Calculated properties

* Ga5AlN3As3 [P31m]: LDA electronic density of states near the Fermi level (within about 0.4 eV) 0.139 states/eV per atom
* Pu3Al [P4mm], neutral Pu vacancy (V(Pu)) (4-fold site), 32-atom cell: PBEsol electronic density of states near the Fermi level (within about 0.4 eV) 2.467 states/eV per atom, spin polarisation of the electronic states near the Fermi level 2.97 %, cell spin magnetic moment 6.269 μB, largest local magnetic moment (spin contribution) 4.317 μB
* Y3PtAl3Ge2 [P-62m]: MS1 electronic density of states near the Fermi level (within about 0.4 eV) 0.386 states/eV per atom
* Mg5Sc6Al [Cmmm], Ag substituting for Mg (next to 6 Mg and 8 Sc), 1 in 15: PBEsol electronic density of states near the Fermi level (within about 0.4 eV) 0.966 states/eV per atom
* γ-TiAl [P4/mmm], Cu substituting for Al, 1 in 16: HSE06 electronic density of states near the Fermi level (within about 0.4 eV) 0.610 states/eV per atom
* Mg2YPd4Zn [R-3m], neutral Zn vacancy (V(Zn)), 32-atom cell: AM05 electronic density of states near the Fermi level (within about 0.4 eV) 0.426 states/eV per atom
* CaAu4Al8Si [P4mm], neutral Au vacancy (V(Au)) (site 1 of 4), 28-atom cell: r2SCAN-L electronic density of states near the Fermi level (within about 0.4 eV) 0.306 states/eV per atom
* Ca5Y3S8 [R-3m]: HSE06 electronic density of states near the Fermi level (within about 0.4 eV) 0.232 states/eV per atom
* chromium [Pm-3n], substitutional Mn (Mn(Cr)) (14-fold site), 1 in 32: r2SCAN electronic density of states near the Fermi level (within about 0.4 eV) 0.753 states/eV per atom
* Y2V2O7 [Fd-3m], Ta on the vanadium site (Ta(V)), 1 in 8: PBEsol electronic density of states near the Fermi level (within about 0.4 eV) 0.374 states/eV per atom, spin polarisation of the electronic states near the Fermi level 98.51 %, cell spin magnetic moment 8 μB, largest local magnetic moment (spin contribution) 1.141 μB
* ordered TaSe1.75S0.25 [Cm]: MS-PBEl electronic density of states near the Fermi level (within about 0.4 eV) 0.493 states/eV per atom
* Ba2ZnAl [R3m], In on the Al site (In(Al)), 1 in 7: r2SCAN+D3(BJ)-ATM electronic density of states near the Fermi level (within about 0.4 eV) 0.972 states/eV per atom